First-principles data

Formula; System; Theory; Remark; O K-edge XANES onset shift (same atom, with defect minus without) [eV]; Centre-of-gravity shift of the O K-edge absorption spectrum with respect to the same atom in the defect-free cell [eV]
InGaZnO4 (amorphous); "O atom (of a hydroxyl; neighbours Zn at 1.94 Å (which has 4 O), In at 2.15 Å (5 O), In at 2.30 Å (5 O); H at 1.016 Å; 1.02 Å from the defect) at interstitial H (charge +1; as a hydroxyl; nearest metals In at 2.5 Å, Ga at 2.5 Å, Zn at 2.5 Å, In at 2.5 Å and In at 3.0 Å)"; r2SCAN with half a core hole; "such values missed their lab check; a learned potential made the glass"; 1.89; 1.34